Within r²SCAN+rVV10, the band of the bend of CH bonded to two C and Ir (mixed with the C-C stretch of CH bonded to two C and Ir; the 3rd highest in wavenumber of 6 such; 2 modes per cell) at the reacting site after the step RuCp2 → Ru(C5H5)* + C5H5* on p(2×2)-O on Ir(111) at a quarter monolayer in fcc hollows (computational cell 1.0 nm² in area) (remark: such values missed their lab check in r2SCAN+rVV10; the product may have lower forms) is found to have a harmonic wavenumber of the band's lowest mode of 1251 cm-1 and a harmonic wavenumber of the band's highest mode of 1274 cm-1.

the bond-breaking step MoF5* → MoF4* + fluorine adatom on molybdenum (110) with a preadsorbed NH density of 10.7 nm⁻² (slab area 1.12 × 10⁻¹⁴ cm² per cell) was studied in RPBE//rev-vdW-DF2 (remark: the barrier may be too high, as the path starts above the reactants' lowest state; the saddle has no imaginary mode on a rigid slab; the layer rearranges into a higher form than its reference, and a lower one may exist), where its energy of the transition state relative to the gas-phase reactant equals -0.30 eV and its energy of the transition state less that on the clean surface, both relative to the gas equals 2.19 eV.